the Ga3V(NO2)4(NO3)16(11-2) surface [C2] was studied in r2SCAN+rVV10 (remark: perhaps lowered by a distortion), where its surface energy equals 0.24 J/m².
the Ba8Pt8MoTe7O48(0001) surface [P312] was studied in DFT-r2SCAN, where its surface energy equals 0.88 J/m².